Simulation summary

As measured, Ag0.25Zn0.75 (alloy, P63/mmc) has a band gap of 0 eV (a metal, no gap). Within HISS, AgZn<sub>3</sub> (P-6m2, #187) is found to have a calculated band gap of 0.00 eV.
ScLi<sub>2</sub>BS<sub>4</sub> (I-4, #82) was studied in r²SCAN, where its static dielectric constant ε<sub>0</sub> equals 7.8.
Within r2SCAN+D4, La<sub>3</sub>PS<sub>2</sub> (C2/m, #12) is found to have an average volume per atom of 26.1 Å3/atom.
Y<sub>2</sub>La<sub>2</sub>Ba<sub>3</sub>O<sub>9</sub> (R3, #146) was studied in r2SCAN+D3(BJ), where its hole eff. mass (directional harmonic avg.) equals 1.367 m0.
RuGe (Pm-3m, #221) was studied in GGA-PBEsol, where its average volume per atom equals 13.5 Å3/atom.
Within HSE, Ag<sub>2</sub>SbAlTe<sub>4</sub> (I-4, #82) (remark: without LO-TO splitting) is found to have a highest optical phonon frequency at Γ of 290 1/cm.
Within HSE, RhSrGeSi<sub>2</sub> (I4mm, #107) is found to have a calculated band gap of 0.00 eV.
Zn<sub>2</sub>MnBa<sub>2</sub>As<sub>2</sub>O<sub>2</sub> (I4/mmm, #139) ((001)-plane biaxial strain: +1%, cell clamped out of plane) was studied in r²SCAN, where its calculated band gap equals 0.00 eV.
Within HSE, AlZnY<sub>2</sub> (Fm-3m, #225) is found to have an average DOS within approximately ±0.2 eV of the Fermi level of 0.431 states/eV per atom and a mean magnitude of the group velocity on the Fermi surface of 5.204 10⁵ m/s.
Within PET-OMat-S (machine-learned potential), ZnIr<sub>2</sub>V (P4/mmm, #123) (biaxial ε<sub>∥</sub> = -1%, (001) plane) (remark: without LO-TO splitting) is found to have a highest optical phonon frequency at Γ of 269 1/cm.
Nb3Au (Pm-3n) (+3% biaxial strain in the (111) plane) was studied in WC, where its lowest zone-centre optic mode frequency (negative when imaginary) equals 76.88 1/cm.
Al<sub>2</sub>Ni<sub>2</sub>Co<sub>4</sub>NbTi<sub>3</sub> (Cm, #8) was studied in SG4, where its average DOS within approximately ±0.4 eV of the Fermi level equals 0.900 states/eV per atom.
ordered MoS<sub>0.5</sub>Se<sub>1.5</sub> (P-3m1, #164) was studied in rVV10, where its average volume per atom equals 20.6 Å3/atom.
AgCuFr<sub>2</sub>S<sub>4</sub> (Amm2, #38) was studied in HISS, where its B<sub>0</sub> equals 17 GPa.
Within DFT-LDA, Au3B2 (R-3c) (on the lattice of Pt3B2) is found to have a calculated band gap of 0.00 eV.
Within optB88-vdW, NiCo<sub>7</sub>Ti<sub>4</sub> (P2/m, #10) is found to have an average volume per atom of 12.2 Å3/atom.